Calculated properties

Within DFT (r2SCAN), BP (F-43m) at a substitutional C doping level of 6.7×10²⁰ cm⁻³ (B-site dopant fraction x = 1.56%) (periodic array of neutral dopants, at the undoped r2SCAN lattice, no spin-orbit coupling) (remark: not checked against measurements) is found to have a retained spectral weight (unfolded band, Fermi surface) of 65 %, a C band character at E_F of 6.6 % and a projected weight of the undoped band on the atom to be replaced, at the Fermi surface of 0.6 %.
Within harmonic transition-state theory on optB88-vdW//rev-vdW-DF2, dissociation of adsorbed SiH3N(CH3)2 into SiH2N(CH3)2* and H* on Si-terminated MoSi2(112) (tetragonal phase) bearing 4.0 N(CH3)2 per nm² (1.24 nm² cell) (remark: the same calculation in rev-vdW-DF2 missed its lab check on clean surfaces' barriers; the surface itself rearranges; may be too fast, as any rise to the separated fragments isn't counted) is found to have a log₁₀ of the forward rate constant k_f (s⁻¹) at 200 °C of -2.5, a log₁₀ of the forward rate constant k_f (s⁻¹) at 300 °C of -0.1, a log₁₀ of the forward rate constant k_f (s⁻¹) at 400 °C of 1.5 and a log₁₀ of the reaction probability per gas-surface collision at 300 °C, without blocking by the layer of -12.2.
A hydrogen interstitial in zinc blende GaP [F-43m, No. 216] (net spin 1 μB at charge 0 and 0 μB at charge -1, in a metastable form at charge -1) was studied in DD-r²SCAN (remark: one charge is never the lowest (negative U); from an extrapolated curve; such barriers missed their lab check, and real ones can be far lower), where its classical electron trapping barrier from configuration-coordinate potential energy curves, defect charge 0 before capture equals 0.25 eV.
Within HSE06 ΔSCF on r²SCAN+rVV10 geometries, an N atom (in C6H20N4Ta; bonded to 2 H and Ta; accepting an H bond from O) of the adsorbed product of the step O-Ta(NMe2)4* + NH3 → O-Ta(NH2)(NMe2)3* + HNMe2 (earlier: Ta(NMe2)5 binds at O-H and loses NMe2 as HNMe2) on α-cristobalite SiO2(101) surface with 4.9 single silanol groups per nm² (coverage 0.61 per nm²) (remark: not checked against measurements; the product may have lower forms) is found to have a N 1s CLS relative to N coordinated to 3 H in an isolated NH3 molecule of -1.99 eV.
Within binary-encounter-Bethe (BEB) theory on Hartree-Fock orbitals with an ωB97M-V threshold, gaseous P(iPr)3 (name: triisopropylphosphine) (remark: not checked against measurements) is found to have a σ_ion (total, electron impact, 50 eV) of 26.4 Å², a σ_ion (total, electron impact, 70 eV) of 27.8 Å², a σ_ion (total, electron impact, 100 eV) of 26.9 Å², a σ_ion (total, electron impact, 200 eV) of 21.1 Å², a σ_ion (total, electron impact, 500 eV) of 12.2 Å² and a σ_ion (total, electron impact, 1000 eV) of 7.37 Å².
The etch step CCl4(g) → CCl3 (on 2 Ga) + Cl (on 1 Ga), where the CCl3 is held only through its Cl, with no bond from its C to the surface (CCl4 breaking its C-Cl bond) on clean GaN(10-10) (0.99 nm² cell) was studied in r²SCAN+rVV10 (remark: a far lower form of the product probably exists; the path was followed in a higher electronic state), where its change in outward dipole moment per cell from the initial surface to the adsorbed products equals 0.12 e Å.
Al substituting for Si at the coincidence interface of tetragonal MoSi2(110) with Ti-terminated TiN(111) (one solute atom per 0.71 nm², matched at 4:9 surface cells, rotated by 0.1°, TiN strained by 0.9% and 0.6%) was studied in RPBE (remark: not checked against measurements; an idealized interface, with no sites tried inside the TiN), where its solute binding energy at the most stable site relative to a substitutional site in bulk MoSi2, negative if bound equals 0.03 eV.
the Co(CO)3(NO) adsorbate on the CoSi(100) slab with mixed Co–Si termination and a pre-existing I adlayer of 4.3 atoms/nm² (1.17 nm² cell) was studied in optB88-vdW//rev-vdW-DF2 (remark: the same calculation in rev-vdW-DF2 missed its lab check on clean surfaces; the surface itself rearranges; an adsorbed state may be short-lived), where its adsorbate binding energy (negative = attractive) equals -1.83 eV.
Within RPBE//rev-vdW-DF2, the surface reaction CCHCHCHCCHCHC_ads → CCHCHCCCHCHC_ads + H_ads on single-crystal Pt(111) (remark: not checked against measurements) is found to have a reaction energy at infinite separation of the adsorbed species of -0.25 eV.
An N atom (bonded to 2 C and W; accepting an H bond from O) of intact adsorbed W(NtBu)2(NMe2)2 on amorphous Al2O3 with 7.2 OH groups/nm² (coverage 0.45 per nm²) was studied in r²SCAN on r²SCAN+rVV10 geometries (remark: one small patch, and a learned potential made the glass; the surface is metastable, as it has a lower form; at best metastable, as a reacted form is lower), where its N Bader charge (ground state) equals -1.23 e, its final-state Bader charge of N, including the core-hole charge equals -1.17 e and its ΔN_Bader of the adsorbate (core-hole state minus ground state, overestimates charge transfer) equals 0.11.
Within harmonic transition-state theory on r²SCAN+rVV10//rev-vdW-DF2, the reaction Rh(cod)(Cp)* → Rh(cod)* + (Cp)* on Rh(211) precovered with 11.2 H per nm² (1.78 nm² cell, cod: 1,5-cyclooctadiene) (remark: the same calculation in rev-vdW-DF2 missed its lab check on clean surfaces' barriers; an adsorbate's ring lies on the surface, and has nearly left its metal; the barrier may be too high, as the path starts above the reactants' lowest state; the slab's lower magnetic state isn't used; may be too fast, as any rise to the separated fragments isn't counted) is found to have a log₁₀ of the forward rate constant k_f (s⁻¹) at 200 °C of 3.6, a log₁₀ of the forward rate constant k_f (s⁻¹) at 300 °C of 5.1 and a log₁₀ of the forward rate constant k_f (s⁻¹) at 400 °C of 6.2.
The reaction AlMe2Cl → AlMeCl* + Me* (dissociative adsorption) on monoclinic HfO2(-111), bare (1.31 nm² cell) was studied in transition-state theory on RPBE//r²SCAN+rVV10 (remark: r2SCAN+rVV10 missed its lab check on barriers; a higher saddle may lie on the way; other bonds change too), where its base-10 logarithm of the forward reaction rate constant (s⁻¹) from the adsorbed complex at 100 °C equals 1.3, its base-10 logarithm of the forward reaction rate constant (s⁻¹) from the adsorbed complex at 200 °C equals 3.7, its base-10 logarithm of the forward reaction rate constant (s⁻¹) from the adsorbed complex at 300 °C equals 5.3 and its base-10 logarithm of the forward reaction rate constant (s⁻¹) from the adsorbed complex at 400 °C equals 6.4.
Within PBEsol on HSE06 geometries, a complex of indium replacing tin and niobium replacing tin in rutile SnO2 (charge +1, spin 1/2, about Cs symmetry, nucleus: Sn with 6 O at 2.06 to 2.08 Å, 3.7 Å from the atom with the most spin) (remark: the isotropic part lacks core polarization) is found to have a ¹¹⁹Sn isotropic hyperfine parameter of 27.7 MHz and an A_dip(¹¹⁹Sn) (A∥ = A_iso + 2A_dip) of -0.28 MHz.
Within harmonic transition-state theory on RPBE//rev-vdW-DF2, the reaction ScCp2Cl* → Sc(cyclo[CCHCHCHCH])CpCl* + H* on Al/Sc-terminated Al3Sc(111) precovered with 2.5 (Cp) per nm² (2.03 nm² cell) (remark: the surface itself rearranges; any barrier to entering the layer is left out; may be too fast, as any rise to the separated fragments isn't counted) is found to have a log₁₀ of the reaction probability per gas-surface collision at 300 °C, without blocking by the layer of -23.9.
A copper interstitial in zinc blende GaSb (charge +1) was studied in PBEsol (partly with r²SCAN force constants) + T-matrix (remark: not checked against measurements; the defect's scattering is probably a little low; a charged defect's resonance can depend on the cell's size; the host's gap nearly or wholly closes in this functional), where its lowest phonon resonance frequency (sharp or broad resonance) in the scattering phase shifts equals 1.3 THz.
the reaction Al(C2H5)3* → Al(C2H5)2* + C2H5* on Al-terminated RuAl(100) precovered with 2.5 (EtCp) per nm² (1.61 nm² cell) was studied in harmonic transition-state theory on RPBE//rev-vdW-DF2 (remark: the barrier may be far too high, as the path may not begin at the reactant's lowest pose; the layer rearranges into a higher form than its reference, and a lower one may exist; the search may have missed a lower arrangement of the layer; no saddle, and the path may rise further; may be too fast, as any rise to the separated fragments isn't counted; the reactant is unbound in this method, so this means little), where its log₁₀ of the forward rate constant k_f (s⁻¹) at 200 °C equals -5.0, its log₁₀ of the forward rate constant k_f (s⁻¹) at 300 °C equals -2.2 and its log₁₀ of the forward rate constant k_f (s⁻¹) at 400 °C equals -0.3.
5-atom Sn cluster on a free-standing MoS2 monolayer with 1/16 of the top-layer S atoms removed (unreacted with the surface) was studied in DFT (PBEsol) (remark: the same calculation in r2SCAN+rVV10 missed its lab check; the flat form isn't level), where its ΔE(upright or heaped − flat-lying) equals -0.64 eV.
gaseous MoOClI (name: chloroiodooxomolybdenum) was studied in binary-encounter-Bethe (BEB) theory on G0W0 levels//ωB97X-D3(BJ) (remark: not checked against measurements), where its σ_ion (total, electron impact, 10 eV) equals 0.0724 Å², its σ_ion (total, electron impact, 12 eV) equals 0.884 Å², its σ_ion (total, electron impact, 15 eV) equals 3.11 Å², its σ_ion (total, electron impact, 20 eV) equals 6.74 Å², its σ_ion (total, electron impact, 30 eV) equals 11.2 Å² and its σ_ion (total, electron impact, 50 eV) equals 14.3 Å².
An O atom (in CHO2; bonded to C, and to Zn of the surface; one of 2 alike) of reacted HCOOH (split into CHO2 (on Zn) and H (on O)) on clean wz-ZnO(10-10) surface (coverage 0.75 per nm²) was studied in PBEsol ΔSCF on r²SCAN+rVV10 geometries (remark: other products may be lower), where its E_B(O 1s) (adsorbate-free surface E_vac = 0, calibrated to one experimental line) equals 537.37 eV and its O 1s core-level shift with respect to the substrate line equals 1.76 eV.
Within HSE06 on r²SCAN+rVV10 geometries, rocksalt-structured Zn0.67Mg0.33O with substitutional Zr (2.08% of cation sites) and charge-compensating cation vacancies (2.08% of cation sites) (stress-free, one quasi-random Zn30Mg16ZrO48 cell) (remark: the same calculation in r2SCAN+rVV10 missed its lab check) is found to have an energy relative to the wurtzite phase of 79.1 meV per formula unit.
Within binary-encounter-Bethe (BEB) theory on G0W0 levels//ωB97X-D3(BJ), gaseous B(OH)2 (name: dihydroxoboron) (remark: not checked against measurements) is found to have a σ_ion (total, electron impact, 70 eV) of 5.66 Å², a σ_ion (total, electron impact, 100 eV) of 5.72 Å², a σ_ion (total, electron impact, 200 eV) of 4.81 Å², a σ_ion (total, electron impact, 500 eV) of 2.97 Å² and a σ_ion (total, electron impact, 1000 eV) of 1.84 Å².
Within r²SCAN-D4//ωB97X-D3(BJ), the gas-phase dissociative electron attachment e⁻ + TiCl3(hfac) → TiCl3⁻ + hfac (hfac: hexafluoroacetylacetonato) (remark: not checked against measurements) is found to have a thermochemical reaction threshold ΔE(0 K) of 2.19 eV.
Within harmonic transition-state theory on RPBE//rev-vdW-DF2, WF6* + H* → WF5* + HF* on W(110) (remark: an adsorbed state has a lower form, perhaps behind a barrier; only an estimate, as no saddle converged; further bonds break past the saddle) is found to have a log10(k_f/s⁻¹) at 200 °C, per site at unit coverages of 5.7, a log10(k_f/s⁻¹) at 300 °C, per site at unit coverages of 6.9 and a log10(k_f/s⁻¹) at 400 °C, per site at unit coverages of 7.8.
Within DFT (r2SCAN), a Zn atom (bonded to 4 O; 3.90 Å from the defect) (the higher in shift of 2 such) at an O vacancy (charge 0; the missing O was bonded to 1 Ga and 3 Zn; nearest metals Zn at 1.4 Å, Zn at 1.8 Å, Zn at 2.1 Å, Ga at 2.2 Å and Ga at 3.5 Å) in amorphous Ga-Zn oxide (Ga:Zn = 1:1) (remark: not checked against measurements; a learned potential made the glass; with the core hole its sign may differ) is found to have a ΔE_B(Zn 1s, initial state) with respect to the pristine-film Zn average of 0.26 eV and a change in the atom's initial-state Zn 1s binding energy on introducing the defect of 0.07 eV.
Within HSE06 ΔSCF on r²SCAN+rVV10 geometries, a C atom (bonded to 3 H and C; one of 2 alike) of intact adsorbed ZnEt2 on hydroxylated monoclinic ZrO2(-111) surface (4.5 bridging OH/nm²) (coverage 0.75 per nm²) (remark: its lab check passed, but had no case like this; a bond of the surface opens) is found to have an E_B(C 1s) (adsorbate-free surface E_vac = 0, calibrated to one experimental line) of 288.96 eV.
Within r²SCAN+rVV10, the short-circuited Pd/PbZr0.5Ti0.5O3/Pd heterostructure (tetragonal P4mm film, all layers (001)-oriented) (17 cation planes thick, ending in PbO, ordered alloy, fcc Pd strained to fit the film, single domain) (remark: the same calculation in HSE06 missed its lab check; an interface reacted) is found to have a Φ_n (P pointing away from the interface) of 1.78 eV, a Φ_n (P pointing toward the interface) of 2.02 eV, a Schottky barrier for holes Φ_Bp (P away from the contact) of 1.02 eV and an E_F − E_V at the interface that the polarisation points towards of 0.78 eV.
Within BEEF-vdW on rev-vdW-DF2 geometries, an ordered monolayer of the aminosilane C8H21NSi (O-H* + R-SiMe2(NMe2) → O-SiMe2R* + HNMe2, R = butyl) on Si(111), with one OH on each top Si atom (2.23 molecules per nm², 2 per cell) (remark: not checked against measurements) is found to have a reaction energy per molecule relative to the uncoated surface and gas-phase molecules (negative = favorable) of -0.95 eV.
Within DFT (r2SCAN), NbN [Fm-3m, No. 225] (in biaxial tension in (100), equal strains in the plane, free along its normal) (remark: in r2SCAN the structure is unstable, or nearly so, even before it's strained) is found to have a d(Nb–N) of the most stretched bond at biaxial strain ε = 10% of 2.426 Å, a d(Nb–N) of the most stretched bond at biaxial strain ε = 12% of 2.470 Å, a d(Nb–N) of the most stretched bond at biaxial strain ε = 14% of 2.514 Å, a d(Nb–N) of the most stretched bond at biaxial strain ε = 16% of 2.558 Å and a d(Nb–N) of the most stretched bond at biaxial strain ε = 18% of 2.603 Å.
A complex of chlorine replacing carbon and gallium replacing silicon in 4H-SiC [P63mc, No. 186] (4H polytype, charge +1, spin 1/2, on the hexagonal site of C and the hexagonal site of Si, about Cs symmetry, nucleus: Si with 3 C at 1.83 Å, 1 Cl at 2.47 Å and 3 Si at 2.62 to 2.63 Å, with the most spin) was studied in r²SCAN on HSE06 geometries, where its N↑ − N↓ in the atom's Voronoi cell equals 0.316 electrons.
A Zn atom (bonded to 4 O; 2.51 Å from the defect) at an O vacancy (charge +2; the missing O was bonded to 4 Zn; nearest metals Zn at 1.9 Å, Zn at 2.2 Å, Zn at 2.5 Å, Zn at 2.5 Å and Zn at 3.3 Å) in amorphous InZnO_x (In/Zn = 1/5) was studied in LAK on r²SCAN geometries (remark: such values missed their lab check; a learned potential made the glass), where its QCC C_Q for Zn-67 equals -16.6 MHz.
An In atom (bonded to 6 O at 2.09 to 2.54 Å) (the higher in coupling of 2 such) in glassy In2O3 (defect-free, quenched sample 5) was studied in DFT (r2SCAN) (remark: such values missed their lab check, which had only other elements; a learned potential made the glass), where its ¹¹⁵In quadrupolar coupling constant C_Q equals 282 MHz and its quadrupole asymmetry parameter η equals 0.60.
Within LC-ωPBE-D3(BJ)/SMD//B3LYP-D4, HCl-mediated Ge–O cleavage of Ge(OH)F2-OSiH3 in water (cluster model for the oxide of SiGe) (3 further explicit waters, etchant at 1 mol/L, its parts already together, associative path) (remark: this method missed its lab check; the change with temperature is unreliable; another path, with a much lower barrier, may be taken instead) is found to have a decadic logarithm of the Eyring–Polanyi rate per bond in s⁻¹ at 80 °C with the pre-formed etchant complex at 1 mol dm⁻³ of 7.5.